DFT results

| Crystal | Symmetry | Case | Theory | Result |
|---|---|---|---|---|
| Sc3PdGa3Ge2 | P-62m, No. 189 | - | LAK | calculated Eg 0.0 eV |
| Tl2GaAl2N5 | I-4m2, No. 119 | - | PBEsol | B0 156 GPa |
| GaAl4P2As3 | I-4m2, No. 119 | -1.5% uniaxial deformation along [110] | r2SCAN | lowest zone-center optical phonon frequency (negative if imaginary) 77.63 cm⁻¹; mean electronic dielectric constant ε∞ 8.267; zero-frequency electronic refractive index (directional average) 2.875 |
| AlB2N3 | I-4m2, No. 119 | - | LAK | calculated Eg 4.3 eV |